Calculated properties

Within HSE06 on r²SCAN+rVV10 geometries, GaN:B (8.33 cat%), layered hexagonal structure with the layers fixed flat (on a wurtzite-phase (0001) template at +2% epitaxial strain, single quasirandom Ga44B4N48 supercell) (remark: not checked against measurements) is found to have a highest filled level relative to the wurtzite film's (aligned at the anions) of -0.01 eV and a lowest empty level relative to the wurtzite film's (aligned at the anions) of 0.04 eV.
Al0.75Sc0.25N:La (16.7 cat%), layered hexagonal structure with the layers fixed flat (on a wurtzite-phase (0001) template at -2% epitaxial strain, single quasirandom Al28Sc12La8N48 supercell) was studied in HSE06 on r²SCAN+rVV10 geometries (remark: not checked against measurements), where its highest filled level relative to the wurtzite film's (aligned at the anions) equals 0.22 eV and its lowest empty level relative to the wurtzite film's (aligned at the anions) equals -0.25 eV.
layered hexagonal (held flat) Al0.67Sc0.33N with La on 16.7% of the cation sites (clamped to the wurtzite phase's (0001) plane at +1% biaxial strain, one quasi-random Al24Sc16La8N48 cell) was studied in HSE06 on r²SCAN+rVV10 geometries (remark: not checked against measurements), where its highest filled level relative to the wurtzite film's (aligned at the anions) equals 0.56 eV and its lowest empty level relative to the wurtzite film's (aligned at the anions) equals -0.52 eV.
Within HSE06 on r²SCAN+rVV10 geometries, GaN:Y (8.33 cat%), layered hexagonal structure with the layers fixed flat (on a wurtzite-phase (0001) template at +2% epitaxial strain, single quasirandom Ga44Y4N48 supercell) (remark: not checked against measurements) is found to have a highest filled level relative to the wurtzite film's (aligned at the anions) of 0.40 eV and a lowest empty level relative to the wurtzite film's (aligned at the anions) of 0.26 eV.
Within HSE06 on r²SCAN+rVV10 geometries, GaN:Sc (16.7 cat%), layered hexagonal structure with the layers fixed flat (on a wurtzite-phase (0001) template at +2% epitaxial strain, single quasirandom Ga40Sc8N48 supercell) (remark: not checked against measurements) is found to have a highest filled level relative to the wurtzite film's (aligned at the anions) of 0.58 eV and a lowest empty level relative to the wurtzite film's (aligned at the anions) of 0.31 eV.
layered hexagonal AlN alloyed with Ca and Si (8.33% and 8.33% of the cation sublattice, respectively), flat layers imposed (on a wurtzite-phase (0001) template at -1% epitaxial strain, single quasirandom Al40Ca4Si4N48 supercell) was studied in HSE06 on r²SCAN+rVV10 geometries (remark: not checked against measurements), where its highest filled level relative to the wurtzite film's (aligned at the anions) equals 0.77 eV and its lowest empty level relative to the wurtzite film's (aligned at the anions) equals 0.57 eV.
Within HSE06 on r²SCAN+rVV10 geometries, Al0.75Sc0.25N:Ga (16.7 cat%), layered hexagonal structure with the layers fixed flat (on a wurtzite-phase (0001) template at +1% epitaxial strain, single quasirandom Al28Sc12Ga8N48 supercell) (remark: not checked against measurements) is found to have a highest filled level relative to the wurtzite film's (aligned at the anions) of 1.23 eV and a lowest empty level relative to the wurtzite film's (aligned at the anions) of -0.37 eV.
ZnO:Mg (66.7 cat%), layered hexagonal structure with the layers fixed flat (on a wurtzite-phase (0001) template at +2% epitaxial strain, single quasirandom Mg32Zn16O48 supercell) was studied in HSE06 on r²SCAN+rVV10 geometries (remark: not checked against measurements), where its highest filled level relative to the wurtzite film's (aligned at the anions) equals 0.45 eV and its lowest empty level relative to the wurtzite film's (aligned at the anions) equals 0.57 eV.
Within HSE06 on r²SCAN+rVV10 geometries, GaN:Lu (8.33 cat%), layered hexagonal structure with the layers fixed flat (on a wurtzite-phase (0001) template at +2% epitaxial strain, single quasirandom Ga44Lu4N48 supercell) (remark: not checked against measurements) is found to have a highest filled level relative to the wurtzite film's (aligned at the anions) of 0.45 eV and a lowest empty level relative to the wurtzite film's (aligned at the anions) of 0.29 eV.
AlN:B (8.33 cat%), layered hexagonal structure with the layers fixed flat (on a wurtzite-phase (0001) template at +2% epitaxial strain, single quasirandom Al44B4N48 supercell) was studied in HSE06 on r²SCAN+rVV10 geometries (remark: not checked against measurements), where its highest filled level relative to the wurtzite film's (aligned at the anions) equals 1.01 eV and its lowest empty level relative to the wurtzite film's (aligned at the anions) equals 0.37 eV.
Within HSE06 on r²SCAN+rVV10 geometries, GaN:Sc (8.33 cat%), layered hexagonal structure with the layers fixed flat (on a wurtzite-phase (0001) template at -1% epitaxial strain, single quasirandom Ga44Sc4N48 supercell) (remark: not checked against measurements) is found to have a highest filled level relative to the wurtzite film's (aligned at the anions) of 0.24 eV and a lowest empty level relative to the wurtzite film's (aligned at the anions) of 0.20 eV.
Within HSE06 on r²SCAN+rVV10 geometries, AlN:Sc (50 cat%), layered hexagonal structure with the layers fixed flat (on a wurtzite-phase (0001) template at -3% epitaxial strain, single quasirandom Al24Sc24N48 supercell) (remark: not checked against measurements) is found to have a highest filled level relative to the wurtzite film's (aligned at the anions) of 1.53 eV and a lowest empty level relative to the wurtzite film's (aligned at the anions) of -0.97 eV.
Within HSE06 on r²SCAN+rVV10 geometries, Al0.75Sc0.25N:Y (8.33 cat%), layered hexagonal structure with the layers fixed flat (on a wurtzite-phase (0001) template at 0% epitaxial strain, single quasirandom Al32Sc12Y4N48 supercell) (remark: not checked against measurements) is found to have a highest filled level relative to the wurtzite film's (aligned at the anions) of 1.31 eV and a lowest empty level relative to the wurtzite film's (aligned at the anions) of -0.64 eV.
Within HSE06 on r²SCAN+rVV10 geometries, layered hexagonal (held flat) GaN with La on 16.7% of the cation sites (clamped to the wurtzite phase's (0001) plane at +3% biaxial strain, one quasi-random Ga40La8N48 cell) (remark: not checked against measurements) is found to have a highest filled level relative to the wurtzite film's (aligned at the anions) of 0.14 eV and a lowest empty level relative to the wurtzite film's (aligned at the anions) of 0.05 eV.
GaN in the layered hexagonal phase, with the layers constrained to be flat (in-plane lattice fixed to that of wurtzite (0001) at 0% biaxial strain) was studied in HSE06 on r²SCAN+rVV10 geometries (remark: not checked against measurements), where its highest filled level relative to the wurtzite film's (aligned at the anions) equals 0.22 eV and its lowest empty level relative to the wurtzite film's (aligned at the anions) equals 0.26 eV.
AlN:Lu (33.3 cat%), layered hexagonal structure with the layers fixed flat (on a wurtzite-phase (0001) template at +3% epitaxial strain, single quasirandom Al32Lu16N48 supercell) was studied in HSE06 on r²SCAN+rVV10 geometries (remark: not checked against measurements), where its highest filled level relative to the wurtzite film's (aligned at the anions) equals 1.02 eV and its lowest empty level relative to the wurtzite film's (aligned at the anions) equals -0.29 eV.
layered hexagonal (held flat) ZnO with Mg on 16.7% of the cation sites (clamped to the wurtzite phase's (0001) plane at +1% biaxial strain, one quasi-random Zn40Mg8O48 cell) was studied in HSE06 on r²SCAN+rVV10 geometries (remark: not checked against measurements), where its highest filled level relative to the wurtzite film's (aligned at the anions) equals 0.11 eV and its lowest empty level relative to the wurtzite film's (aligned at the anions) equals 0.46 eV.
layered hexagonal (held flat) Al0.75Sc0.25N with Ga on 8.33% of the cation sites (clamped to the wurtzite phase's (0001) plane at -1% biaxial strain, one quasi-random Al32Sc12Ga4N48 cell) was studied in HSE06 on r²SCAN+rVV10 geometries (remark: not checked against measurements), where its highest filled level relative to the wurtzite film's (aligned at the anions) equals 1.56 eV and its lowest empty level relative to the wurtzite film's (aligned at the anions) equals -0.46 eV.
Within HSE06 on r²SCAN+rVV10 geometries, GaN:Y (16.7 cat%), layered hexagonal structure with the layers fixed flat (on a wurtzite-phase (0001) template at -2% epitaxial strain, single quasirandom Ga40Y8N48 supercell) (remark: not checked against measurements) is found to have a highest filled level relative to the wurtzite film's (aligned at the anions) of 0.16 eV and a lowest empty level relative to the wurtzite film's (aligned at the anions) of -0.32 eV.